First-principles data

At the r²SCAN level, K5PS (P4/mmm) shows an average electron effective mass of 0.26 mₑ.
According to mTASK, ordered CuAlSTe0.5Se0.5 (P1) has an average electron effective mass of 0.31 mₑ.
According to PBEsol, CdZn4SSe4 (I-4m2) has an average electron effective mass of 0.10 mₑ.
At the r²SCAN level, Mg2Zn3CdSe6 (P1) shows an average electron effective mass of 0.16 mₑ.
At the r²SCAN level, Li2AgAsS4 (I-42m) shows an average electron effective mass of 0.62 mₑ.
According to HSE06, BeAl2SiN4 (I-42m) has an average electron effective mass of 0.36 mₑ.
At the revTPSS level, Sr2BN2Cl (R-3m) shows an average electron effective mass of 0.42 mₑ.
According to PBEsol, LiYPtSi (F-43m) has an average electron effective mass of 0.51 mₑ.
At the PBEsol level, CaSF (C2/m) (remark: doubtful: it relaxed to a cell whose proportions differ from the given one's by over 8%) shows an average electron effective mass of 1.02 mₑ.
According to LDA, ordered ScAsS0.5Te2.5 (R3m) has an average electron effective mass of 2.20 mₑ.
According to HISS+SOC, ordered Cd0.5Zn0.5S0.25Se0.75 (R3m) has an average electron effective mass of 0.15 mₑ.
According to r²SCAN+D3(BJ), GaAlBAs3 (P3m1) has an average electron effective mass of 0.13 mₑ.
According to r²SCAN, Cd5HgS5Se (P3m1) has an average electron effective mass of 0.11 mₑ.
At the r²SCAN level, CsNa2RhCl6 (R-3) (remark: doubtful) shows an average electron effective mass of 3.72 mₑ.
At the vdW-DF-cx level, MgGa2SnN4 (I-42m) shows an average electron effective mass of 0.14 mₑ.
According to r²SCAN+D3(BJ)-ATM, Cu2Ga2Se3S (C2) has an average electron effective mass of 0.11 mₑ.
At the AK13 level, ZrN2O6F2 (P-3m1) (remark: doubtful) shows an average electron effective mass of 1.10 mₑ.
At the PBEsol level, ordered Mg0.4Cd0.6S0.8Se0.2 (Imm2) shows an average electron effective mass of 0.17 mₑ.
At the mTASK level, Rb2Cd2SnTe4 (C2/m) (remark: doubtful) shows an average electron effective mass of 0.35 mₑ.
At the PBEsol level, K3LaY2Te6 (C2/m) (remark: doubtful) shows an average electron effective mass of 0.47 mₑ.
According to r²SCAN, Sr2Y2CuAgSe6 (Amm2) has an average electron effective mass of 0.67 mₑ.
According to r²SCAN, NaSnCl3 (R3c) has an average electron effective mass of 1.11 mₑ.
According to PBEsol, SnBiF5 (C2/c) has an average electron effective mass of 0.52 mₑ.
At the optB88-vdW level, Ga5P3Se3 (Pmm2) (remark: doubtful) shows an average electron effective mass of 0.11 mₑ.